Computed values

Ta12MoW5 [P-1], far pair by EAM (force field) -> interaction energy of the pair (negative for attraction) 0.004 eV
monoclinic Br$_2$Nb$_6$Pd$_3$S$_{16}$ [Cm], dopants close together by r²SCAN+D3(BJ) (remark: doubtful: the reference from which the result counts may be unsound) -> interaction energy of the pair (negative for attraction) -0.245 eV
triclinic CdS$_2$Se$_{10}$Zn$_{11}$ [P1], middle pair by hybrid DFT (HSE06) (remark: doubtful: the reference from which the result counts may be unsound) -> interaction energy of the pair (negative for attraction) -0.098 eV
triclinic Mg$_5$S$_9$SbZn$_3$ [P1], middle pair by DFT-PBEsol (remark: doubtful: the cell, or its vacuum, may be too small for this result) -> interaction energy of the pair (negative for attraction) -0.302 eV
triclinic AsGa$_6$In$_2$Se$_7$ [P1], dopants close together by PBEsol+D3(BJ) (remark: doubtful: it includes the strain energy of another functional's geometry) -> interaction energy of the pair (negative for attraction) -0.493 eV
triclinic As$_2$Ta$_9$Te$_{16}$ [P1], middle pair by HISS (remark: doubtful: it includes the strain energy of another functional's geometry) -> interaction energy of the pair (negative for attraction) 0.112 eV
Ta2PTe7I2 [P1], close pair by MS2 (remark: doubtful: it includes the strain energy of another functional's geometry) -> interaction energy of the pair (negative for attraction) -0.622 eV
triclinic Bi$_2$Ga$_{14}$Se$_7$Te$_{12}$ [P1], middle pair by r²SCAN+rVV10 (remark: doubtful: it includes the strain energy of another functional's geometry) -> interaction energy of the pair (negative for attraction) -0.025 eV